Simulation summary

- rhombohedral MgCuI3 (R-3m): r2SCAN+rVV10 magnetic moment 0.00 μB/atom
- O3-type TiNaS2: r2SCAN+rVV10 (remark: the magnetic order is undecided) magnetic moment 0.00 μB/atom